At the DFT (PBEsol) level, the band of the Si-O stretch of OH bonded to Si (the lower in wavenumber of 2 such; one mode per cell) at the reacting site after the step O-H* + SiMe3(NMe2) → O-SiMe3* + HNMe2 on α-quartz SiO2(0001) with 9.7 geminal SiOH/nm² (cell area 1.4 nm²) (remark: the product may have lower forms) shows a ⟨d⟩ of the stretching bonds of 1.623 Å.